| compound | space group | case | functional | remark | result |
|---|---|---|---|---|---|
| L21 ZrNi2In | - | - | vdW-DF-cx | - | density of states N(E) averaged over approximately EF ± 0.4 eV 0.749 states/eV per atom |
| Mg6CrS8 | Fm-3m | - | OFR2 | - | density of states N(E) averaged over approximately EF ± 0.4 eV 0.506 states/eV per atom; spin polarization around the Fermi energy 47.52 %; maximum spin magnetic moment on a single atom 2.662 μB |
| La2Ir2Ni | C2/m | - | HISS | - | density of states N(E) averaged over approximately EF ± 0.4 eV 0.388 states/eV per atom |
| LaPdP | P63/mmc | platinum at the palladium position (PtPd), substituted fraction x = 1/8 | DFT (r2SCAN) | doubtful | density of states N(E) averaged over approximately EF ± 0.4 eV 0.304 states/eV per atom |
| Ag5SnSe6 | C2/m | - | hybrid DFT (HSE06) | - | density of states N(E) averaged over approximately EF ± 0.4 eV 0.350 states/eV per atom |
| Ca2Au3InGa4 | P-4m2 | neutral calcium-on-gold antisite (CaAu) (5-fold site), supercell size: 30 atoms | BEEF-vdW | - | density of states N(E) averaged over approximately EF ± 0.4 eV 0.409 states/eV per atom |
| Y5Si3 | I4/mcm | neutral N interstitial, 32-atom cell | rMS-RPBEl | - | density of states N(E) averaged over approximately EF ± 0.4 eV 0.930 states/eV per atom |
| Ca2AgIn8 | P4/mmm | neutral indium monovacancy (VIn) (site 2 of 3), supercell size: 33 atoms | HISS | - | density of states N(E) averaged over approximately EF ± 0.4 eV 0.357 states/eV per atom |
| LaMnRhGe2 | I-4m2 | neutral manganese-on-rhodium antisite (MnRh), supercell size: 30 atoms | DFT (PBEsol) | - | density of states N(E) averaged over approximately EF ± 0.4 eV 0.631 states/eV per atom; spin polarization around the Fermi energy -3.70 %; cell spin magnetic moment 0.471 μB; maximum spin magnetic moment on a single atom 2.667 μB |
| Ta3RuSe8 | Cm | iodine at the selenium position (ISe) (site 2 of 4), substituted fraction x = 1/16 | OFR2 | doubtful: a reported test of magnetic order or of stability may not show what is said of it | density of states N(E) averaged over approximately EF ± 0.4 eV 0.322 states/eV per atom |
| Nb2Te | C2/m | - | HSEsol | - | density of states N(E) averaged over approximately EF ± 0.4 eV 0.444 states/eV per atom |
| Au2Cu2Sn | P4/mbm | - | optB86b-vdW | - | density of states N(E) averaged over approximately EF ± 0.4 eV 0.275 states/eV per atom |
| TiNi2Cu | Pmmn | niobium at the titanium position (NbTi), substituted fraction x = 1/8 | HISS | - | density of states N(E) averaged over approximately EF ± 0.4 eV 0.326 states/eV per atom |
| Ge7C | P-43m | - | DFT (r2SCAN) | - | density of states N(E) averaged over approximately EF ± 0.4 eV 0.076 states/eV per atom |
| La2Ru3Co | R-3m | Y substituting for La, 1 in 8 | DFT (r2SCAN) | - | density of states N(E) averaged over approximately EF ± 0.4 eV 0.943 states/eV per atom; spin polarization around the Fermi energy -19.40 %; maximum spin magnetic moment on a single atom 1.680 μB |
| Nb2Fe3Co | R-3m | Mn substituting for Co, 1 in 4 | hybrid DFT (HSE06) | - | density of states N(E) averaged over approximately EF ± 0.4 eV 0.588 states/eV per atom; spin polarization around the Fermi energy 51.75 %; cell spin magnetic moment 41.47 μB; maximum spin magnetic moment on a single atom 3.660 μB |
| NbIr7 | Fm-3m | neutral Nb vacancy, 32-atom cell | MGGAC | - | density of states N(E) averaged over approximately EF ± 0.4 eV 0.739 states/eV per atom |
| Pt2Si | P31m | - | AM05 | - | density of states N(E) averaged over approximately EF ± 0.4 eV 0.195 states/eV per atom |
| YCu3Ga2 | P63/mmc | neutral copper monovacancy (VCu) (7-fold site), supercell size: 36 atoms | DFT (PBEsol) | - | density of states N(E) averaged over approximately EF ± 0.4 eV 0.456 states/eV per atom |
| Mg5PdZn2 | Fmmm | gold at the palladium position (AuPd), substituted fraction x = 1/8 | hybrid DFT (HSE06) | - | density of states N(E) averaged over approximately EF ± 0.4 eV 0.275 states/eV per atom |
| Ti2TlC | P63/mmc | Si substituting for C, 1 in 8 | hybrid DFT (HSE06) | - | density of states N(E) averaged over approximately EF ± 0.4 eV 0.272 states/eV per atom |
| ScNi2Zn10 | P-1 | silver at the nickel position (AgNi), substituted fraction x = 1/4 | DFT (PBEsol) | - | density of states N(E) averaged over approximately EF ± 0.4 eV 0.426 states/eV per atom |
| Sr2CoO2Cl2 | I4/mmm | Al substituting for Co, 1 in 5 | DFT (r2SCAN) | - | density of states N(E) averaged over approximately EF ± 0.4 eV 0.097 states/eV per atom; spin polarization around the Fermi energy -86.88 %; cell spin magnetic moment 11 μB; maximum spin magnetic moment on a single atom 2.386 μB |
| MgYNiCu | F-43m | neutral magnesium-on-copper antisite (MgCu), supercell size: 32 atoms | rMS-RPBEl | - | density of states N(E) averaged over approximately EF ± 0.4 eV 0.673 states/eV per atom |